the aqueous cleavage of the Si-N bond of Si(OH)3-NHSiH3 (a cluster model of silicon nitride) by HF2⁻, 4 further explicit waters, etchant at 1 mol/L, associative path; r2SCAN-D4/SMD//B3LYP-D4 (remark: this method missed its lab check); G(reactant complex) − G(separated reactants) at 25 °C 6.0 kJ/mol; ΔG_TS1 referenced to the separate reactants (Si–F bond making and H transfer, T = 25 °C) 36.9 kJ/mol; relative Gibbs energy of intermediate 1 (adduct, 25 °C, separated reactants = 0) 22.0 kJ/mol; free energy of the hydrogen-transfer transition state TS2 with respect to the isolated reactants at 25 °C 33.5 kJ/mol; Gibbs free energy of the second intermediate (adduct) relative to the separated reactants at 25 °C -3.7 kJ/mol; ΔG(TS3, Si–N cleavage) vs. separated reactants at 25 °C -3.4 kJ/mol
amorphous indium gallium oxide with an atomic In:Ga ratio of 1:5, O atom (neighbours Ga at 1.84 Å (which has 5 O), Ga at 1.98 Å (5 O), In at 2.07 Å (6 O)), defect-free quenched configuration #1, spectral broadening 1 eV, measured ZnO peak used as the energy calibration standard; LAK with a full core hole on r2SCAN geometries (remark: such values missed their lab check; a learned potential made the glass); leading-edge position of the O K-edge XAS at σ_abs = 0.25 Mb 532.06 eV; O K-edge XAS intensity-weighted average energy (IWAE, 528–548 eV) 538.82 eV; energy of the 1st of 3 peaks in the oxygen K-edge X-ray absorption spectrum 533.8 eV; energy of the 2nd of 3 peaks in the O K-edge XANES 535.8 eV; energy of the 3rd of 3 peaks in the O K-edge XAS spectrum 540.4 eV
amorphous In-Ga-Zn-O (In:Ga:Zn = 3:1:1), O atom (bonded to 4 In; 2.93 Å from the defect) at an O vacancy with one H 2.1 Å away (charge -1; as H on metal; the missing O was bonded to 1 In and 3 Zn; the metals nearest to the vacant site are Zn at 1.6 Å, Zn at 1.9 Å, In at 2.0 Å, Zn at 2.7 Å and Zn at 3.3 Å); LAK on r2SCAN geometries (remark: such values missed their lab check; a learned potential made the glass; it may ionize in a larger cell; metals trap two of the electrons, and in HSE06 such forms are almost never as stable as charge +1); ¹⁷O quadrupole coupling C_Q (eQV_zz/h) 1.80 MHz
α-Al2O3 (R-3c), Re on Al's site, in its lowest form at each charge; HSE06 (remark: not checked against measurements); V_rel (q = 0) 8.5 Å^3